DFT results

| Formula | Space group | Case | Theory | Remark | Result | experiment |
|---|---|---|---|---|---|---|
| tetragonal BeZnSe₂ (beryllium zinc selenide) | #115 | Cl_Se defect, 1 of 16 replaced | HSE | - | calculated widest gap in the density of states around E_F 3.178 eV; calculated gap between the highest occupied and lowest unoccupied levels 0.000 eV | - |
| cubic LiScRhSb (lithium scandium rhodium antimonide) | #216 | - | HSE | - | calculated widest gap in the density of states around E_F 1.144 eV; calculated gap between the highest occupied and lowest unoccupied levels 1.144 eV | - |
| orthorhombic MnAlF₅ (manganese aluminum fluoride) | #63 | Ga_Al defect, 1 of 6 replaced | GW (G₀W₀@r²SCAN) | - | calculated widest gap in the density of states around E_F 7.255 eV; calculated gap between the highest occupied and lowest unoccupied levels 7.255 eV | - |
| zinc-blende GaN | - | Cr_Ga defect, doped with 3.7% chromium | GGA-PBEsol | doubtful | calculated widest gap in the density of states around E_F 0.891 eV | undoped GaN (cubic, F-43m): band gap = 3.3 eV |